[GGA-PBEsol] TiTaMo₄ (space group No. 65): lowest optical phonon at the zone centre (negative if imaginary) = 159.6 cm⁻¹, electron-phonon coupling constant λ = 0.241, electrons' mean free path at 300 K = 14.80 nm
[rVV10] Hf₂SnPtSe₈ (space group No. 10), uniaxial [100] strain of +2.4%: lowest optical phonon at the zone centre (negative if imaginary) = -52.00 cm⁻¹
[r²SCAN] Nb₇Ir (space group No. 139): lowest optical phonon at the zone centre (negative if imaginary) = 114.9 cm⁻¹
[SevenNet-0 (machine-learned potential)] Ni₂CuIn (space group No. 47): lowest optical phonon at the zone centre (negative if imaginary) = 95.34 cm⁻¹
[GGA-PBEsol] LuMoO4Br (space group P-1), +1.6% uniaxial strain along [001], other dimensions held: lowest optical phonon at the zone centre (negative if imaginary) = 49.28 cm⁻¹
[B3LYP] PbGaAlTe4 (space group P4/nbm): lowest optical phonon at the zone centre (negative if imaginary) = -35.00 cm⁻¹
[HSE06+D3(BJ)] LaFClI (space group No. 160): lowest optical phonon at the zone centre (negative if imaginary) = 83.39 cm⁻¹
[BEEF-vdW] Ba₂MgO₃ (space group No. 71): lowest optical phonon at the zone centre (negative if imaginary) = -221.7 cm⁻¹
[r²SCAN] GaAl2P3 (space group I-4m2): lowest optical phonon at the zone centre (negative if imaginary) = 104.3 cm⁻¹, mean lattice thermal conductivity at 300 K = 47.15 W/(m K), lattice thermal conductivity across the c axis at 300 K = 53.08 W/(m K), mean lattice thermal conductivity at 300 K with a single isotope of each element = 48.29 W/(m K)
[GGA-PBEsol] NbPt (space group P2/m): lowest optical phonon at the zone centre (negative if imaginary) = 91.09 cm⁻¹
[SevenNet-l3i5 (machine-learned potential)] MgCd₂Sn (space group No. 123): lowest optical phonon at the zone centre (negative if imaginary) = 40.43 cm⁻¹
[MACE-MPA-0 (machine-learned potential)] MgRh₂NiC (space group No. 123): lowest optical phonon at the zone centre (negative if imaginary) = 78.58 cm⁻¹
[r²SCAN] Tl2HSBr (space group P21/m), +1% uniaxial strain along [100]: lowest optical phonon at the zone centre (negative if imaginary) = 23.92 cm⁻¹, mean electronic relative permittivity = 5.600, long-wavelength refractive index (mean over directions) = 2.366
[r²SCAN] Cd₆TeS₄Se (space group No. 8): lowest optical phonon at the zone centre (negative if imaginary) = 37.32 cm⁻¹, mean electronic relative permittivity = 5.947, long-wavelength refractive index (mean over directions) = 2.439
[GGA-PBEsol] BaMgO₂ (space group No. 129): lowest optical phonon at the zone centre (negative if imaginary) = 80.16 cm⁻¹, mean electronic relative permittivity = 4.026, long-wavelength refractive index (mean over directions) = 2.006, birefringence (extraordinary less ordinary index) = 0.069
[MACE-MPA-0 (machine-learned potential)] WMoSiGe₃ (space group No. 8), uniaxial [100] strain of +1%: lowest optical phonon at the zone centre (negative if imaginary) = 121.1 cm⁻¹
[r²SCAN] Na₃TeF (space group No. 221), (001)-plane biaxial strain: -1.6%: lowest optical phonon at the zone centre (negative if imaginary) = 115.3 cm⁻¹
[r²SCAN] ScAgS2 (space group R-3m): lowest optical phonon at the zone centre (negative if imaginary) = 57.32 cm⁻¹, mean electronic relative permittivity = 6.412, long-wavelength refractive index (mean over directions) = 2.532, birefringence (extraordinary less ordinary index) = 0.144
[SevenNet-l3i5 (machine-learned potential)] Ta₃Nb₂Rh (space group No. 123): lowest optical phonon at the zone centre (negative if imaginary) = 65.85 cm⁻¹
[GGA-PBEsol] ZrVB₄ (space group No. 71): lowest optical phonon at the zone centre (negative if imaginary) = 241.3 cm⁻¹, electron-phonon coupling constant λ = 0.286, electrons' mean free path at 300 K = 10.06 nm
[DFT-LDA] Sr₂TeBr₂ (space group No. 166), uniaxial [0001] strain of +0.75%: lowest optical phonon at the zone centre (negative if imaginary) = 55.99 cm⁻¹
[r2SCAN+D3(BJ)] MgTiSiO5 (space group Cc): lowest optical phonon at the zone centre (negative if imaginary) = 81.66 cm⁻¹, mean electronic relative permittivity = 3.922, long-wavelength refractive index (mean over directions) = 1.980
[rVV10] Sr₂SeI₂ (space group No. 164): lowest optical phonon at the zone centre (negative if imaginary) = 45.91 cm⁻¹
[HSE06+D3(BJ)] La₂SeF₂Cl₂ (space group No. 166), uniaxial [11̄00] strain of -1.2%: lowest optical phonon at the zone centre (negative if imaginary) = 58.99 cm⁻¹